Calculations on intermetallic SrIrZn (Imma, no. 74) with PET-OMat-S (machine-learned potential) yield a volume of 20.1 Å^3/atom.
Calculations on Sr₂ZnPBi (P2₁/m, no. 11) with optB88-vdW (remark: doubtful: the gap is so narrow that the bands may be inverted) yield a harmonic average of the effective mass of holes over crystal directions of 0.067 mₑ.
With PET-OMat-S (machine-learned potential), we obtain for intermetallic NbAu₃ (R-3m, no. 166) a highest zone-center phonon frequency of the computed cell of 147.1 cm-1.
With EAM (force field), we obtain for Mg2CoAl3 (P63/mmc) an elastic constant C44 of 30.58 GPa, a Voigt-Reuss-Hill Poisson ratio ν_VRH of 0.351, a longitudinal wave speed c_L in a polycrystal of 6.453 km/s, a transverse elastic wave velocity in the polycrystal of 3.090 km/s and a θ_D from elastic constants of 399.3 K.
Calculations on vacancy-ordered double perovskite Cs₂TeBr₆ with PBEsol (remark: without LO-TO splitting) yield a highest optical phonon frequency at Γ of 193 cm-1.
Calculations on titanium vanadium tin sulfide (TiV₂SnS₈) (P2/m, no. 10) with PBEsol+SOC yield a DOS within ~0.4 eV of E_F of 0.541 states/eV per atom, a largest on-site spin moment of 1.012 μB and a largest orbital moment magnitude on any atom of 0.025 μB.
With GFN1-xTB (tight binding), we obtain for SnSi₄C₅ (I-4, no. 82) a frequency of the lowest Γ-point optical mode (negative values denote imaginary frequencies) of 185.4 cm-1.
With r²SCAN, we obtain for aluminum silicide (Al₂Si) (P4/nmm, no. 129) (keeping the Mg₂Si lattice) a computed energy band gap of 0.00 eV.